Calculated properties

Task: estimate the r²SCAN result for a near-interface Si dangling-bond defect backed by one Si and two O in SiO₂ on Si(110) (1.4 Å into the amorphous SiO2 from interface 1, total charge 0, reaction: Si• + NH3 → Si-NH2 + H) (remark: one path at one site in one model; the released atom ends up bonded, not free; an end point may not be fully relaxed; not checked against measurements).
Answer: initial-state energy relative to the isolated neutral dangling bond and gas-phase NH₃ 0.22 eV

Task: estimate the r²SCAN+rVV10 result for a Si DB with three C nearest neighbours near the interface of SiO₂/4H-SiC, polar faces (0.8 Å into the 4H-SiC from interface 1, the Si face, (0001), of 4H-SiC against SiO2, total charge 0, reaction: Si• + NH3 → Si-NH2 + H) (remark: one path at one site in one model; an end point may not be fully relaxed; the path dips below its start; not checked against measurements).
Answer: initial-state energy relative to the isolated neutral dangling bond and gas-phase NH₃ -0.14 eV